First-principles data

Within r²SCAN, cubic BaTiO₃ (#221) (uniaxially strained by -3.6% along [110]) is found to have an E_strained − E_unstrained of 16.59 meV per atom and a uniaxial stress (+ tensile, − compressive) of -11.80 GPa.
ZrAs (Fm-3m) (+1.5% biaxial strain in the (001) plane) was studied in PET-OMAD-S (machine-learned potential), where its E_strained − E_unstrained equals 8.391 meV per atom and its mean biaxial stress (tension positive) equals 4.361 GPa.
Sr₃SnTi₂O₉ (#65) (under biaxial strain of +2.4% in the (001) plane) was studied in MACE-MPA-0 (machine-learned potential), where its E_strained − E_unstrained equals 14.02 meV per atom and its mean biaxial stress (tension positive) equals 6.923 GPa.
epsilon-In₂S₃ (under biaxial strain of +1% in the (10-10) plane) was studied in rev-vdW-DF2, where its E_strained − E_unstrained equals 1.428 meV per atom and its mean biaxial stress (tension positive) equals 0.992 GPa.
Within RPBE, RbCl (Pm-3m) (+1.2% biaxial strain in the (110) plane) is found to have an E_strained − E_unstrained of 0.657 meV per atom and a mean biaxial stress (tension positive) of 0.222 GPa.
Within CHGNet 0.3.0 (machine-learned potential), a free-standing 2D crystal of CdHgBr₄ (uniaxial ΔL/L_0 = +3.2% along the in-plane direction orthogonal to a shortest lattice vector) (remark: doubtful: it relaxed to a cell whose proportions differ from the given one's by over 8%) is found to have an E_strained − E_unstrained of 0.699 meV per atom and a uniaxial stress (tension positive) of 0.128 N/m.
TiSnS₄ (#156) (uniaxially strained by -0.75% along [11-20]) was studied in PBE+D3(BJ), where its E_strained − E_unstrained equals 0.520 meV per atom and its uniaxial stress (+ tensile, − compressive) equals -0.980 GPa.
Within PW91, LuScTa₂O₈ (#8) (uniaxially strained by -1% along [100]) is found to have an E_strained − E_unstrained of 0.880 meV per atom and a uniaxial stress (+ tensile, − compressive) of -1.747 GPa.
Ga₄P₃As (#115) (under biaxial strain of -1.6% in the (001) plane) was studied in GFN1-xTB (tight binding), where its E_strained − E_unstrained equals 3.845 meV per atom and its mean biaxial stress (tension positive) equals -1.715 GPa.
Within PET-OMat-S (machine-learned potential), Ag11CuSn4 (Amm2) (+0.8% biaxial strain in the (001) plane) is found to have an E_strained − E_unstrained of 0.548 meV per atom and a mean biaxial stress (tension positive) of 0.541 GPa.
MgZnO2 (P3m1) (+3% biaxial strain in the (0001) plane, other dimensions held) was studied in PBE+D3(BJ), where its E_strained − E_unstrained equals 19.11 meV per atom and its mean biaxial stress (tension positive) equals 8.050 GPa.
Ge₅C₃ (#215) (uniaxially strained by -1% along [001]) was studied in PBE, where its E_strained − E_unstrained equals 0.901 meV per atom and its uniaxial stress (+ tensile, − compressive) equals -1.712 GPa.